Simulation summary

## anion-doped polar o-Hf0.5Zr0.5O2 with 3.12% of the anion sites occupied by N and 1.56% of the O sites vacant as charge compensation, on a (001) polar-phase template at 0% epitaxial strain, in its own energetically favored orientation, one Hf16Zr16O61N2 quasirandom configuration
DFT-r2SCAN results
remark: not checked against measurements
short lattice constant of the pseudocubic cell: 5.053 Å
intermediate edge length of the pseudocubic cell: 5.095 Å
longest pseudocubic lattice parameter: 5.262 Å

## hydrolysis of the Si-Si bond in SiH2(SiH3)-SiH3 (a cluster model of silicon) in aqueous solution, pure water, 6 explicit water molecules added, direct reaction, no adduct formed
PBE0-D3(BJ)/SMD//B3LYP-D4 results
remark: this method missed its lab check; the change with temperature is unreliable
lg(k/s⁻¹) per bond from Eyring theory in pure H2O at 80 °C: -5.4
lg(k/s⁻¹) per bond from Eyring theory in pure H2O at 160 °C: -3.4

## AlSb (space group F-43m) doped with 2.7×10²⁰ cm⁻³ Be occupying 1.56% of the Al sublattice, periodically arranged neutral impurities, cell dimensions from r2SCAN+rVV10 for the undoped crystal, no spin-orbit interaction
DFT-r2SCAN results
remark: not checked against measurements
rigid-band EV − EF of the undoped host at the same hole density: 0.110 eV
D(EF) for rigid bands of the pure host at matched hole density: 3.7e+21 per eV per cm³

## bare w-ZnO(10-10), surface Zn atom (bonded to 3 O, and to O of the adsorbate; level with the adsorbate-free surface's top heavy atom) beside intact adsorbed EtOH, surface concentration Γ = 0.75 nm⁻²
HSE06 ΔSCF on r²SCAN+rVV10 geometries results
ΔEB(Zn 2p3/2) relative to the substrate line: 0.20 eV

## aqueous-phase [TiCl2(OH)(H2O)3], octahedral, one unpaired electron
B3LYP-D4/C-PCM with no outer waters results
highest harmonic vibrational frequency: 3824 cm^-1

## initially bare α-quartz SiO2(0001), closed by siloxane bridges, after replacing 0.7 O per nm² by S, reaction O(surface) + H2S(g) → S(surface) + H2O(g), 1.44 nm² supercell
HSE06//r²SCAN+rVV10 results
remark: not checked against measurements
mean differential reaction energy over the range from zero to this coverage: 1.67 eV

## reactant complex of the gas-phase oxidative addition MoHCp(CO)2 + CH3OH → MoH2(CH3O)Cp(CO)2, spin-zero state
PW6B95-D3(BJ)//ωB97X-D3(BJ) results
remark: not checked against measurements
enthalpy minus the summed enthalpies of the isolated reactants, all at 298 K: -88.1 kJ mol⁻¹

## the reaction Si3H8* → SiH3SiH2* + SiH3* on Si-terminated NiSi2(111) precovered with 15.6 Ni per nm², 1.15 nm² cell
RPBE//rev-vdW-DF2 results
remark: an adsorbate has partly split; it may split as it lands; the barrier may be far too high, as the path may not begin at the reactant's lowest pose; the saddle is mainly another motion than the bond's breaking
Ea from the adsorbed reactant: 0.72 eV